PBEsol run on rock salt stannous selenide (Fm-3m, No. 225), -1% biaxial strain in the (001) plane finished: strain-induced change in total energy = 3.078 meV/atom, avg. in-plane stress (+ = tension) = -1.690 GPa
PET-OMat-S (machine-learned potential) run on GaAlSbBi (P3m1), -0.75% biaxial strain in the (0001) plane finished: strain-induced change in total energy = 1.043 meV/atom, avg. in-plane stress (+ = tension) = -0.703 GPa
MACE-MPA-0 (machine-learned potential) run on FePtNi6 (Pmm2), +2% biaxial strain in the (010) plane, other dimensions held finished: strain-induced change in total energy = 12.77 meV/atom, avg. in-plane stress (+ = tension) = 8.303 GPa
PBE run on rhombohedral zinc tin trioxide (ZnSnO3) (R3c, No. 161), +3% biaxial strain in the (0001) plane finished: strain-induced change in total energy = 19.88 meV/atom, avg. in-plane stress (+ = tension) = 9.010 GPa
GFN1-xTB (tight binding) run on rock salt titanium(III) nitride, -4.5% biaxial strain in the (001) plane, other dimensions held finished: strain-induced change in total energy = 67.33 meV/atom, avg. in-plane stress (+ = tension) = -30.97 GPa
GFN1-xTB (tight binding) run on rhombohedral PbSi5N8 (R-3m, No. 166), +4.5% biaxial strain in the (0001) plane, other dimensions held finished: strain-induced change in total energy = 57.65 meV/atom, avg. in-plane stress (+ = tension) = 19.20 GPa
LDA+U run on rhombohedral ZnHgTe2 (R3m, No. 160), +2% biaxial strain in the (0001) plane finished: strain-induced change in total energy = 6.481 meV/atom, avg. in-plane stress (+ = tension) = 1.688 GPa
SevenNet-l3i5 (machine-learned potential) run on Zn2GaAl3O8 (Cm), -3% uniaxial strain along [001], other dimensions held finished: strain-induced change in total energy = 8.331 meV/atom, uniaxial stress (+ tensile, − compressive) = -8.837 GPa
PBE+D3(BJ) run on trigonal WMoS3Te (P3m1, No. 156), -4.5% biaxial strain in the (0001) plane finished: strain-induced change in total energy = 68.89 meV/atom, avg. in-plane stress (+ = tension) = -14.00 GPa
MACE-MPA-0 (machine-learned potential) run on WC-type niobium(III) nitride (P-6m2, No. 187), +1.5% biaxial strain in the (0001) plane finished: strain-induced change in total energy = 11.51 meV/atom, avg. in-plane stress (+ = tension) = 11.05 GPa
PET-OMat-S (machine-learned potential) run on tetragonal V3C2F (P-4m2, No. 115), -1.2% biaxial strain in the (001) plane finished: strain-induced change in total energy = 3.414 meV/atom, avg. in-plane stress (+ = tension) = -4.261 GPa
PBE+D3 run on trigonal copper thiogallate (CuGaS2) (P3m1, No. 156), -2% biaxial strain in the (0001) plane finished: strain-induced change in total energy = 7.205 meV/atom, avg. in-plane stress (+ = tension) = -3.062 GPa
PBEsol run on tetragonal Ba2ZrPbO6 (I4/m, No. 87), +1.6% biaxial strain in the (001) plane, other dimensions held finished: strain-induced change in total energy = 6.593 meV/atom, avg. in-plane stress (+ = tension) = 4.618 GPa
r2SCAN+rVV10 run on Mo2SSeTe2 (P3m1), +2% biaxial strain in the (0001) plane finished: strain-induced change in total energy = 10.42 meV/atom, avg. in-plane stress (+ = tension) = 3.710 GPa
EAM (force field) run on hexagonal close-packed elemental ruthenium, -1.5% biaxial strain in the (10-10) plane finished: strain-induced change in total energy = 15.32 meV/atom, avg. in-plane stress (+ = tension) = -12.92 GPa
PET-OMAD-S (machine-learned potential) run on monoclinic Ti2GeSi3 (P2/c, No. 13), +3% biaxial strain in the (001) plane, other dimensions held finished: strain-induced change in total energy = 21.86 meV/atom, avg. in-plane stress (+ = tension) = 7.650 GPa
LDA run on trigonal InAlN2 (P3m1, No. 156), +1% uniaxial strain along [0001] finished: strain-induced change in total energy = 1.180 meV/atom, uniaxial stress (+ tensile, − compressive) = 3.045 GPa
PET-OMAD-S (machine-learned potential) run on monoclinic BST 50/50 (BaSrTi2O6) (Pm, No. 6), +1.6% biaxial strain in the (100) plane finished: strain-induced change in total energy = 3.391 meV/atom, avg. in-plane stress (+ = tension) = 2.890 GPa
SevenNet-l3i5 (machine-learned potential) run on trigonal Ru3CoAl6 (P3m1, No. 156), +0.5% uniaxial strain along [1-100] finished: strain-induced change in total energy = 0.127 meV/atom, uniaxial stress (+ tensile, − compressive) = 0.525 GPa
SCC-DFTB (tight binding) run on C (Fd-3m), +5.4% shear strain between [110] and [001] finished: strain-induced change in total energy = 32.69 meV/atom, shear stress component = 34.37 GPa
LDA run on cubic caesium tin bromide (Pm-3m, No. 221), -1% biaxial strain in the (110) plane finished: strain-induced change in total energy = 0.948 meV/atom, avg. in-plane stress (+ = tension) = -0.413 GPa
PBE run on Hf2S3O (P21), -0.8% biaxial strain in the (100) plane finished: strain-induced change in total energy = 1.049 meV/atom, avg. in-plane stress (+ = tension) = -1.057 GPa
PET-OMat-S (machine-learned potential) run on monoclinic Pt2AuAg (P2/m, No. 10), +0.75% biaxial strain in the (001) plane finished: strain-induced change in total energy = 1.626 meV/atom, avg. in-plane stress (+ = tension) = 2.050 GPa
rSCAN run on GaAl2PAs2 (P3m1), +2.25% biaxial strain in the (0001) plane finished: strain-induced change in total energy = 12.01 meV/atom, avg. in-plane stress (+ = tension) = 3.776 GPa
PBEsol run on Nb5Ti3N8 (P2/m), -2% uniaxial strain along [010] finished: strain-induced change in total energy = 4.563 meV/atom, uniaxial stress (+ tensile, − compressive) = -6.985 GPa
PET-MAD-S 1.6 (machine-learned potential) run on hexagonal MoRu (P-6m2, No. 187), +0.8% biaxial strain in the (0001) plane finished: strain-induced change in total energy = 1.586 meV/atom, avg. in-plane stress (+ = tension) = 2.191 GPa
PBE run on orthorhombic InGaTe2 (I222, No. 23), -4.5% biaxial strain in the (001) plane, other dimensions held finished: strain-induced change in total energy = 25.90 meV/atom, avg. in-plane stress (+ = tension) = -3.397 GPa
LDA run on tetragonal PbSnSSe (P4/mmm, No. 123), +2% uniaxial strain along [110] finished: strain-induced change in total energy = 4.436 meV/atom, uniaxial stress (+ tensile, − compressive) = 2.756 GPa
LAK run on cubic titanium(IV) oxide (TiO2) (Fd-3m, No. 227), -2.4% biaxial strain in the (001) plane finished: strain-induced change in total energy = 5.865 meV/atom, avg. in-plane stress (+ = tension) = -1.512 GPa
PET-OMAD-S (machine-learned potential) run on hexagonal Ge3Si3N8 (P-6, No. 174), -1% biaxial strain in the (0001) plane finished: strain-induced change in total energy = 3.167 meV/atom, avg. in-plane stress (+ = tension) = -4.497 GPa
PET-OMAD-S (machine-learned potential) run on rhombohedral Nb5Al2C3 (R-3m, No. 166), +2.25% biaxial strain in the (0001) plane finished: strain-induced change in total energy = 11.50 meV/atom, avg. in-plane stress (+ = tension) = 5.811 GPa
SevenNet-l3i5 (machine-learned potential) run on Y2TaNbO8 (C2), +1% biaxial strain in the (001) plane finished: strain-induced change in total energy = 1.400 meV/atom, avg. in-plane stress (+ = tension) = 1.675 GPa